one added water molecule (whole or as two hydroxyls) in amorphous In-Zn oxide (In:Zn = 5:1), at a site beside a void where it rests at charge 0 as two hydroxyls, with O bonded to In at 2.12 Å, In at 2.12 Å, In at 2.19 Å, and O bonded to Zn at 2.13 Å, Zn at 2.15 Å, In at 2.16 Å by DD-PBE0 (remark: a learned potential made the glass; not checked against measurements, and a related check on crystals missed; one site in one model) -> energy as two hydroxyls less that as the whole molecule -0.51 eV
Ce:Hf<sub>0.5</sub>Zr<sub>0.5</sub>O<sub>2</sub> in the non-polar Pbcn phase, 6.25% Ce on cation sites, clamped to the polar phase's (111) plane at +3% biaxial strain, in its own lowest orientation, one quasi-random Hf15Zr15Ce2O64 cell by HSE06 on r²SCAN+rVV10 geometries (remark: not checked against measurements) -> calculated band gap (counting any defect levels) 4.1 eV
the aqueous equilibrium [Y(HO2)2(H2O)5]⁺ ⇌ [Y(HO2)2(OH)(H2O)3] + H2O + H⁺, ligand, in any protonation state: peroxide by ωB97M-V/C-PCM//B3LYP-D4 with no outer waters and a literature proton hydration energy (remark: the same calculation in ωB97M-V/SMD missed its lab check) -> pKa at 25 °C 8.6
Co(CH<sub>2</sub>CHCH<sub>2</sub>)(CO)<sub>3</sub>_ads on cobalt (0001) by optB88-vdW//rev-vdW-DF2 (remark: the same calculation in rev-vdW-DF2 missed its lab check on binding energies) -> harmonic free energy of adsorption at 10 Pa (200 °C) -0.96 eV, harmonic free energy of adsorption at 10 Pa (300 °C) -0.66 eV, harmonic free energy of adsorption at 10 Pa (400 °C) -0.36 eV
unsupported 8-cation-layer Hf<sub>0.5</sub>Zr<sub>0.5</sub>O<sub>2</sub> (100) slab cleaved from the tetragonal P42/nmc phase, indexed on a 3.6 × 3.6 × 5.2 Å cell, Hf and Zr in alternate planes, with 3 × (O replaced by NH) on each face per 37 Å² cell by HSE06 on r²SCAN+rVV10 geometries (remark: not checked against measurements; it may have no barrier to the lower form; sensitive to the arrangement of H; only metastable; the k-mesh can miss a band edge) -> ionisation energy (mean of both faces) 5.26 eV, electron affinity (mean of both faces) 0.86 eV, calculated band gap (counting any surface states) 4.4 eV
amorphous oxide of Ga and Zn in the atomic ratio 2:1, O atom (bonded to 2 Ga and 1 Zn; 3.89 Å from the defect) at interstitial H (charge +1; as a hydroxyl; nearest metals Ga at 2.2 Å, Ga at 2.3 Å, Ga at 2.6 Å, Ga at 2.8 Å and Ga at 3.4 Å) by LAK on r²SCAN geometries (remark: such values missed their lab check; a learned potential made the glass) -> quadrupole coupling C_Q of ¹⁷O 4.15 MHz
a free-standing (110) film of 7 cation layers cut from polar orthorhombic (Pca21) ZrO2, polar axis c, bare by HSE06 on r²SCAN+rVV10 geometries (remark: not checked against measurements) -> surface energy (mean of both faces) 1.6 J/m2, energy relative to the bulk monoclinic (P21/c) phase 596.0 meV per cation, energy of the crystal that it was cut from relative to the bulk monoclinic (P21/c) phase 62.7 meV per cation, magnitude of the difference between its faces' vacuum levels 0.15 eV
O_i in amorphous InGaZnO<sub>4</sub>, at a site where it rests at charge 0 as a peroxide ion, with O bonded to Ga at 1.95 Å, In at 2.29 Å, and O bonded to Ga at 1.90 Å, Zn at 1.97 Å by HISS (remark: a learned potential made the glass; not checked against measurements, and a related check on crystals missed; a single hole may be bound too weakly; one site in one model) -> transition level below conduction band (0/-1) 0.70 eV, transition level below conduction band (-1/-2) 1.99 eV, transition level above valence band (0/-1) 2.73 eV, transition level above valence band (-1/-2) 1.44 eV
ZnO (P6<sub>3</sub>mc), I<sub>1</sub> stacking fault on (0001), under 2% compressive biaxial strain in the plane, repeated every 51 Å by r2SCAN meta-GGA (remark: not checked against measurements) -> calculated band gap narrowing 0.012 eV, valence band edge relative to the perfect crystal's 0.005 eV, conduction band edge relative to the perfect crystal's -0.007 eV
first transition state in the aqueous cleavage of the Si-N bond of Si(NH2)3-NH2 (a cluster model of silicon nitride) by HF with H3O⁺, 3 further explicit waters, etchant at 1 mol/L, its parts already together, associative path; at this point: Si-O forms by ωB97M-V/SMD//B3LYP-D4 -> Si-N Wiberg bond order (bond to the leaving group) 0.60, intrinsic atomic orbital charge on the central Si 1.80 e, intrinsic atomic orbital charge on the leaving N -0.82 e, Si-O Wiberg bond order (forming bond) 0.06
Nb(110) with 0.8 Cl per nm² on its terrace, etch step *NbCl2 + *Cl → NbCl3(g) (the Nb is an adatom, and takes Cl from the terrace), 1.23 nm² cell by rev-vdW-DF2//r²SCAN+rVV10 (remark: not checked against measurements) -> reaction energy (to the adsorbed products, before desorption) 0.51 eV, reaction energy (to the adsorbed product in its lowest form found) 0.36 eV
gas-phase ligand exchange Ir(acac)(CO)2 + SiH(CH3)3 → IrH(CO)2 + Si(CH3)3(OC(CH3)(CHC(CH3)(O))), acac: acetylacetonate by ωB97M-V//ωB97X-D3(BJ) (remark: not checked against measurements) -> reaction enthalpy at 298 K 130.0 kJ/mol, Gibbs energy of reaction at 100 °C and 1 bar 112.5 kJ/mol, Gibbs energy of reaction at 200 °C and 1 bar 108.2 kJ/mol, Gibbs energy of reaction at 300 °C and 1 bar 103.9 kJ/mol, Gibbs energy of reaction at 400 °C and 1 bar 99.6 kJ/mol
thermal ALD of RhSi on Si-terminated MnP-type RhSi(011) (axes b < a < c) from Rh(CH2CHCH2)(CO)2, then Si2H6, doses: 10 Pa for 2 s then 100 Pa for 10 s, with 5 s purges by a mean-field microkinetic model on optB88-vdW//rev-vdW-DF2 (worse than guessing on published processes) (remark: this model missed its lab check; growth from the precursor alone may be false; the model has no sink for the precursor's carbon, so any that stays limits growth; no sign that the precursor is stable; a dose's limit may be the assumed depth at some temperatures) -> highest temperature of the ALD window (scanned from 50 to 400 °C) 350 °C
coincidence interface of Si-terminated NiSi2(111) with Ti-terminated TiN(111), matched at 7:12 surface cells, rotated by 10.9°, TiN strained by -2.8% and -2.8% by r²SCAN+rVV10 (remark: not checked against measurements; an idealized interface) -> work of cleaving inside the NiSi2, leaving its interfacial layer attached 2.63 J/m²
α-Ga<sub>2</sub>O<sub>3</sub> (R-3c), Sn-on-Ga substitution, charge +1, no free-carrier scattering, 1e20 defects/cm³ by HSE06 (partly with r²SCAN force constants) + T-matrix and Boltzmann transport (remark: the same calculation in r2SCAN missed its lab check on dopants that give free carriers; the defect's scattering is probably a little low) -> lattice thermal conductivity at 300 K (perpendicular to c) 13.7 W/(m K), lattice thermal conductivity at 300 K (along c) 15.1 W/(m K)
HfO<sub>2</sub>:Sc,Nb (12.5 and 12.5 cat%, respectively) in the monoclinic P21/c phase, stress-free, one quasi-random Hf24Sc4Nb4O64 cell by r2SCAN meta-GGA -> mean static permittivity (at fixed strain) 19.4, lowest principal static permittivity (at fixed strain) 15.7, middle principal static permittivity (at fixed strain) 20.2, highest principal static permittivity (at fixed strain) 22.3
dissociation of adsorbed CH<sub>3</sub>CH into CH<sub>2</sub>CH* and H* on Si-terminated TaSi<sub>2</sub>(10-12) by RPBE//rev-vdW-DF2 (remark: not checked against measurements) -> reaction energy (each species adsorbed separately) 0.17 eV
CuSe2 (Pnnm), r2SCAN structure, axes c < a < b by LAK -> product ρλ of resistivity and mean free path (constant mean free path, along a) 11.2 ×10⁻¹⁶ Ω m², product ρλ of resistivity and mean free path (constant mean free path, along b) 16.0 ×10⁻¹⁶ Ω m², product ρλ of resistivity and mean free path (constant mean free path, along c) 14.7 ×10⁻¹⁶ Ω m², product ρλ of resistivity and mean free path (constant mean free path, from the conductivity's mean over directions) 13.6 ×10⁻¹⁶ Ω m²
dissociation of adsorbed SiH<sub>2</sub>F<sub>2</sub> into adsorbed SiH<sub>2</sub>F and F on W(110) by rev-vdW-DF2 (remark: not checked against measurements) -> reaction energy (each species adsorbed separately) 0.12 eV
gaseous RuO2F, name: fluorodioxoruthenium by ωB97X-D3(BJ) -> harmonic wavenumber (mode 1 of 6 in ascending order) 145 cm-1, harmonic wavenumber (mode 2 of 6 in ascending order) 179 cm-1, harmonic wavenumber (mode 3 of 6 in ascending order) 321 cm-1, harmonic wavenumber (mode 4 of 6 in ascending order) 673 cm-1, harmonic wavenumber (mode 5 of 6 in ascending order) 986 cm-1, harmonic wavenumber (mode 6 of 6 in ascending order) 1094 cm-1
substitutional La_Si in the a-SiO<sub>2</sub>-based stack between TaN(001) electrodes, O excess 4.0 nm⁻², 3.7 Å from the electrode's outer plane at interface 1, in the amorphous SiO2, at a site bonded to 4 O, 8.0×10¹³ per cm² by HSE06 hybrid DFT (remark: one site in one model; includes another atom's leaving its site) -> number of Bader electrons that the electrode gains from the defect -0.37, Bader charge of the La atom 2.30 e
aqueous [Fe(C2H2N3)(H2O)5]⁺, octahedral, quintet, ligand bound by 1 ring N; ligand, in any protonation state: 1,2,4-triazole by ωB97M-V/SMD//B3LYP-D4 with no outer waters -> Wiberg bond order from Fe to the ligand's ring N 0.25, lowest Wiberg bond order from Fe to water 0.14, highest Wiberg bond order from Fe to water 0.16
polar dissociation of an isolated CoOF<sub>2</sub> molecule to CoOF⁺ and F⁻ by electron impact by B2GP-PLYP-D3(BJ)//ωB97X-D3(BJ) (remark: not checked against measurements; a ground state's spin is unsure) -> thermochemical threshold energy at 0 K 11.80 eV
Mo(110) (clean surface), reaction SiH2(NEt2)2 → C8H21N2Si* + H* (by C-H scission; SiH2(NEt2)2 = bis(diethylamino)silane), 1.12 nm² cell, gas at 10 Pa by transition-state theory on rev-vdW-DF2//r²SCAN+rVV10 (remark: this method missed its lab check on sticking probabilities; crowded by its periodic images; with estimated vibrations) -> log10 of the rate constant of the reaction from the adsorbed state in s⁻¹ (250 °C) 7.7
electron-induced ionization and fragmentation of an isolated InOCl molecule into a weakly bound InO⁺ complex and atomic chlorine (2 outgoing electrons) by PBE0-D3(BJ)//ωB97X-D3(BJ) (remark: not checked against measurements) -> thermochemical threshold energy at 0 K 12.02 eV
surface decomposition of Hf(NH<sub>3</sub>)* to Hf* + NH<sub>3</sub>* on the mixed Hf/N termination of HfN(100) by harmonic transition-state theory on rev-vdW-DF2 (remark: this method missed its lab check on barriers; the program warned about an electronic state) -> log10 of the forward rate constant in s⁻¹ (200 °C) 6.3, log10 of the forward rate constant in s⁻¹ (300 °C) 7.3, log10 of the forward rate constant in s⁻¹ (400 °C) 8.0, log10 of the backward rate constant in s⁻¹ (300 °C, per site at unit coverages) 8.0
CoSi (P2<sub>1</sub>3), 0.2 at.% excess Si by r²SCAN + dilute-defect thermodynamics (remark: this method missed its lab check on diffusion in compounds) -> effective activation energy at 300 °C of diffusion by the Co vacancy, formation plus migration 3.32 eV, effective activation energy at 300 °C of diffusion by the Si vacancy, formation plus migration 3.56 eV, effective activation energy at 300 °C of diffusion by the Co antisite-vacancy pair, formation plus migration 6.69 eV, effective activation energy at 300 °C of diffusion by the Si antisite-vacancy pair, formation plus migration 4.98 eV, effective activation energy at 300 °C of diffusion by the Co interstitial, formation plus migration 6.96 eV, effective activation energy at 300 °C of diffusion by the Si interstitial, formation plus migration 6.13 eV
addition reaction WOF<sub>4</sub> + BH<sub>3</sub> → WH(BH<sub>2</sub>O)F<sub>4</sub> in the gas phase by ωB97X-D3(BJ) -> Hirshfeld charge on the W in the first reactant 1.01 e, B-H distance (reacting bond in the second reactant) 1.20 Å, B-H Mayer bond order (reacting bond in the second reactant) 0.98, Hirshfeld charge on the B in the second reactant 0.18 e
diamond cubic Si (Fd-3m), interstitial Ca, charge +1, spin 1/2, about C3v symmetry, nucleus: Si with 4 Si at 2.31 to 2.51 Å and 1 Ca at 2.55 Å, 2.55 Å from the atom with the most spin by r²SCAN on HSE06 geometries (remark: probably depends on the cell's size; the isotropic part lacks core polarization) -> isotropic ²⁹Si hyperfine coupling a -109 MHz, axial ²⁹Si hyperfine coupling b (A∥ = a + 2b) -2.87 MHz
wurtzite AlN with La on 16.7% of the cation sites, (0001) film at 0% biaxial strain, one quasi-random Al40La8N48 cell, lowest unconstrained path found for polarization reversal in 48 formula units by HSE06 on r²SCAN+rVV10 geometries (remark: not checked against measurements) -> switching barrier 40.4 meV per formula unit
clean (2×1)-reconstructed Si<sub>0.75</sub>Ge<sub>0.25</sub>(001) under −1.0% epitaxial strain, matched to Si, reaction P (adatom) + Si (top layer) → P (top layer) + Si (adatom) (an adatom's exchange into the top layer), 2.36 nm² cell by transition-state theory on rev-vdW-DF2//r²SCAN+rVV10 (remark: not checked against measurements; one random arrangement of the alloy) -> log10 of the rate constant of crossing the barrier in s⁻¹ (400 °C) 6.5, log10 of the rate constant of crossing the barrier in s⁻¹ (600 °C) 8.1, log10 of the rate constant of crossing the barrier in s⁻¹ (800 °C) 9.1, log10 of the rate constant of crossing the barrier in s⁻¹ (1000 °C) 9.8
a-SiO<sub>2</sub> (4.1 Si-CH<sub>3</sub>/nm²), etch step (*O)2Si(CH3)2 + HF(g) + NH3(g) → (*O)2SiF(CH3) + CH4(g) + NH3(g) (HF replacing CH3, with NH3 as the proton's relay), at the Si that starts bonded to O at 1.64, O at 1.65, C at 1.84 and C at 1.85 Å, whose 1.84 Å bond breaks, 1.45 nm² cell by r²SCAN+rVV10 (remark: may include the release of crowding strain; one patch of a glass that a learned potential made; one site of one small amorphous model) -> zero-point correction to the reaction energy (from the separated reactants to the separated products) 0.00 eV